DFT results

compound; symmetry; method; result
trigonal InGaSSe; P-3m1; PBE+D3(BJ); "Hill shear modulus 17.64 GPa; Young's modulus (Voigt–Reuss–Hill average) 44.47 GPa; elastic modulus C11 80.44 GPa; elastic modulus C12 24.46 GPa; elastic modulus C13 12.20 GPa"
tetragonal Nb2VCN2; I4/mmm; PET-OMat-S (machine-learned potential); "Hill shear modulus 130.0 GPa; Young's modulus (Voigt–Reuss–Hill average) 334.6 GPa; elastic modulus C11 484.3 GPa; elastic modulus C12 270.7 GPa; elastic modulus C13 116.5 GPa; elastic modulus C33 422.3 GPa"
trigonal MgHg3S4; P3m1; MACE-MPA-0 (machine-learned potential); "Hill shear modulus 14.50 GPa; Young's modulus (Voigt–Reuss–Hill average) 39.56 GPa; elastic modulus C11 70.71 GPa; elastic modulus C12 43.10 GPa; elastic modulus C13 33.00 GPa; elastic modulus C33 77.53 GPa"
monoclinic YNbO4 (yttrium niobate); P2/c; SevenNet-l3i5 (machine-learned potential); "Hill shear modulus 59.10 GPa; Young's modulus (Voigt–Reuss–Hill average) 155.4 GPa; Poisson's ratio (Hill) 0.315; longitudinal wave velocity of the polycrystalline aggregate 6.381 km s⁻¹; transverse sound velocity v_t of the polycrystalline aggregate 3.318 km s⁻¹; Θ_D (elastic) 474.2 K"